Formula, Symmetry, System, Theory, Remark, Energy of formation [eV]
InGa3AsSb3, Cm, "V_Ga^0 center (next to 3 As, 1 Ga, 1 In and 1 Sb), 32-atom cell, chemical potentials of the pure elements", DFT-HSE06, doubtful: it includes the strain energy of another functional's geometry, 0.2
Ca2Pt4AgGa3, P-4m2, "Ca_i^0 center, 40-atom cell, chemical potentials of the pure elements", optB88-vdW, doubtful: it includes the strain energy of another functional's geometry, 1.6
In2Ga2SnO8, C2/m, "In_Ga^0 center, 39-atom cell, chemical potentials of the pure elements", DFT-r2SCAN, -, 0.7
KLiCu2Cl4, I222, "V_Cl^0 center, 32-atom cell, chemical potentials of the pure elements", DFT-r2SCAN, -, 4.2